Computed values

Crystal	Symmetry	Case	Functional	Remark	Result
Na–Pt pair (neutral atoms, isolated)	-	lowest electronic state found, relative to the separated-atom limit	scalar-relativistic LDA	not checked against measurements	interatomic potential energy U(r) at r = 0.6 Å 697.5 eV; interatomic potential energy U(r) at r = 0.7 Å 407.8 eV; interatomic potential energy U(r) at r = 0.8 Å 248.5 eV
Ru-site W at the [11̄0] symmetric tilt Σ3 (112) grain boundary in CsCl-type RuAl	-	area per solute atom of 0.87 nm²	GGA-PBEsol	not checked against measurements	effect of solute on work of separation, per solute atom, Rice-Wang (positive = cohesion-enhancing, negative = embrittling), ground-state solute site on either fracture surface -0.80 eV
AsIn	F4̄3m	silicon on an indium site at a coherent twin boundary (CTB) on (111), twinned by rotation, not reflection, net charge +1	PBEsol on r2SCAN geometries	not checked against measurements	dopant segregation energy at the site closest to the fault plane, taken from the side of the polar fault with the lower dopant energy, negative values meaning segregation is favored 0.024 eV; dopant segregation energy at the most favorable site near the fault, taken from the side of the polar fault with the lower dopant energy, negative values meaning segregation is favored -0.016 eV
NiSi(010) (clean surface, Pnma indexing, b = shortest axis)	-	surface Si atom (bonded to 4 Ni and Si, and to O of the adsorbate; 0.1 Å above the adsorbate-free surface's top heavy atom) beside intact adsorbed CO2, surface coverage 0.89 nm⁻²	r2SCAN ΔSCF on r2SCAN+rVV10 geometries	its lab check passed, but had no case like this; the thin slab distorts; the surface is metastable, as it has a lower form	Si 2p3/2 core-level binding energy relative to EF (calibrated against one experimental peak) 99.91 eV; Si 2p3/2 BE shift from the substrate signal 0.34 eV; initial-state component of the Si 2p3/2 binding energy shift with respect to the substrate line 0.12 eV; Si 2p3/2 core-level shift from the substrate line (final-state part only) 0.22 eV
reaction IrF₂Cl(g) + e⁻ → IrF₂⁺(g) + Cl(g) + 2e⁻	-	-	r2SCAN-D4//ωB97X-D3(BJ)	not checked against measurements	0 K thermochemical threshold energy 13.15 eV
reaction SiCl2* → SiCl* + Cl* on Si-terminated ZrSi2(021) (axes c < a < b)	-	-	rev-vdW-DF2	not checked against measurements	ΔE of reaction with adsorbates at infinite separation -0.87 eV
amorphous InGaZnO4 of low density (4.75 g/cm³)	-	O atom (bonded to 1 In, 1 Ga and 1 Zn; 3.48 Å from the defect) at an O vacancy (charge 0; the missing O was bonded to 1 Ga and 2 Zn; nearest metals Ga at 1.5 Å, Zn at 1.7 Å, Zn at 2.8 Å, In at 3.1 Å and Ga at 3.6 Å)	r²SCAN	not checked against measurements; a learned potential made the glass; with the core hole its sign may differ	initial-state ΔBE(O 1s) vs. the O mean in the defect-free film -0.43 eV; defect-induced initial-state shift in the O 1s binding energy of the same atom 0.05 eV
one Sr atom on free-standing monolayer 1H-MoS2 with a vacancy of one Mo and all its six S neighbours	-	where it lands	r2SCAN+rVV10	this method missed its lab check	atom-to-midplane distance of the sheet 1.88 Å
gas-phase dissociative electron attachment e⁻ + guan → (CH3)2NCNCH(CH3)2 + NiPr⁻	-	parent molecule: the neutral radical of the N,N'-diisopropyl-2-dimethylamidoguanidinato ligand	ωB97M-V//ωB97X-D3(BJ)	not checked against measurements	0 K thermochemical threshold energy 3.06 eV
HfZrO4	P-1	P on Hf's site, an ordered alloy	r2SCAN with HSE06 band edges	such peaks were too low in GaN; this method missed its lab check on levels	PL peak position for radiative hole capture by the -1 charge state 1.58 eV
the gas-phase dissociation LaCl2(NEtMe)⁺ → LaCl2 + NEtMe⁺ (rearranged)	-	-	ωB97M-V//ωB97X-D3(BJ)	not checked against measurements	dissociation energy at 0 K 1.52 eV
gas-phase dissociation BCl2(StBu) → BCl2 + StBu	-	-	ωB97M-V//ωB97X-D3(BJ)	not checked against measurements	energy required to break the bond at T = 0 K 4.47 eV